Simulation summary

| formula | case | functional | remark | harmonic vibrational frequency [cm-1] |
|---|---|---|---|---|
| amorphous SiO2 with 4.1 OH/nm² | band of the bend of OH bonded to Si (the highest in wavenumber of 3 such; one mode per cell) at the reacting site before the step O-H* + (O)2Hf(NEtMe)2* → (O)3Hf(NEtMe)* + HNEtMe (earlier: Hf(NEtMe)4 binds at O-H and loses NEtMe as HNEtMe, then the grafted group loses NEtMe as HNEtMe to another O-H), A_cell = 1.5 nm² | r2SCAN+rVV10 | such values missed their lab check in r2SCAN+rVV10; one small patch, and a learned potential made the glass | 1132 |